First-principles data

W (space group Im-3m), ordered substitutional alloy with Se occupying 1/16 of the W sites, neutral W15Se cell of symmetry Pm-3m, in tension along [100], other stresses relaxed
functional: r2SCAN meta-GGA
transverse strain ε_[010] under an applied tensile strain of 15%: -4.7 %
transverse strain ε_[010] under an applied tensile strain of 16.2%: -5.2 %
transverse strain ε_[010] under an applied tensile strain of 17.5%: -5.7 %